Simulation summary

Formula & Symmetry & Functional & Result \\
\hline
magnesium zinc fluoride (Mg$_2$ZnF$_6$) & P4$_2$/mnm & HSE06 & calculated band gap E$_g$ 8.0 eV \\
cubic double perovskite lead magnesium tungstate(100) surface & - & r2SCAN & surface energy per unit area 0.9 J/m² \\